Q: What does r²SCAN+rVV10 give for a surface Si atom (bonded to 3 N, and to C of the adsorbate; 0.2 Å below the adsorbate-free surface's top heavy atom) beside intact adsorbed AlMe2(OiPr) on pristine β-Si3N4(0001) (coverage 0.67 per nm²) (remark: the surface is metastable, as it has a lower form; at best metastable, as a reacted form is lower)?
A: The shortest bond length Si-N is 1.63 Å, the longest bond length Si-N is 1.82 Å and the bond length Si-C (to the adsorbate) is 1.90 Å.